monoclinic NbLiO₃ (C2/m, No. 12) by DFT (PBEsol) => energy relative to the R-3c structure 19.87 meV/atom
monoclinic Sc₂O₃ by rigid-ion Morse (force field) => energy relative to the R-3c structure 127.9 meV/atom
YScO3 (Pm-3m) by DFT (PBE) (remark: doubtful: it includes the strain energy of another functional's geometry) => energy relative to the R-3c structure 395.2 meV/atom
rhombohedral Al₂O₃ (R-3, No. 148) by DFT-LDA (remark: doubtful: it includes the strain energy of another functional's geometry) => energy relative to the R-3c structure 79.88 meV/atom
orthorhombic AlYO₃ (Imma, No. 74) by DFT (PBE) (remark: doubtful: it includes the strain energy of another functional's geometry) => energy relative to the R-3c structure -2.24 meV/atom
hexagonal Zr₃O (P6₃22, No. 182) by SevenNet-0 (machine-learned potential) => energy relative to the R-3c structure -8.12 meV/atom
cubic AlLaO₃ (Pm-3m, No. 221) by SCAN (remark: doubtful: it includes the strain energy of another functional's geometry) => energy relative to the R-3c structure 3.82 meV/atom
LaGaO3 (Imma) by SevenNet-l3i5 (machine-learned potential) => energy relative to the R-3c structure -0.39 meV/atom
cubic InF₃ (Pm-3m, No. 221) by DFT (PBEsol) => energy relative to the R-3c structure 14.72 meV/atom
orthorhombic GaLaSe₃ (Imma, No. 74) by DFT (PBEsol) (remark: doubtful: it includes the strain energy of another functional's geometry) => energy relative to the R-3c structure 7.70 meV/atom
rhombohedral Be₂KBO₃F₂ (R32, No. 155), relaxed from the R32 structure by DFT-LDA (remark: doubtful: it includes the strain energy of another functional's geometry) => energy relative to the R-3c structure 0.04 meV/atom
cubic AlCl₃ (Pm-3m, No. 221) by vdW-DF-cx => energy relative to the R-3c structure 258.7 meV/atom
cubic TiYO₃ (Pm-3m, No. 221) by LAK (remark: doubtful: it includes the strain energy of another functional's geometry) => energy relative to the R-3c structure 230.0 meV/atom
rhombohedral FeLaO₃ (R-3c, No. 167), relaxed from R3c by PBE+rVV10L (remark: doubtful: it includes the strain energy of another functional's geometry) => energy relative to the R-3c structure -0.16 meV/atom
monoclinic Y₂O₃ (P2₁/m, No. 11) by SevenNet-l3i5+D3(BJ) (machine-learned potential) => energy relative to the R-3c structure 21.09 meV/atom
beta-Ga₂O₃ by PBE+D3 (remark: doubtful: it includes the strain energy of another functional's geometry) => energy relative to the R-3c structure 55.67 meV/atom
In2O3 (R-3) by RPBE+D3 => energy relative to the R-3c structure 63.45 meV/atom
cubic perovskite CuLaO₃, relaxed from P4/mmm by WC (remark: doubtful: it includes the strain energy of another functional's geometry) => energy relative to the R-3c structure 18.30 meV/atom
monoclinic BiNaO₃ (C2/m, No. 12) by DFT-LDA => energy relative to the R-3c structure -18.90 meV/atom